Computed values

- rock salt AlN with Ca on 18.8% of the cation sites and compensating vacancies on 6.25% of the N sites, stress-free, one quasi-random Al39Ca9N45 cell: r2SCAN+rVV10 cell volume normalized per cation site 19.44 Å³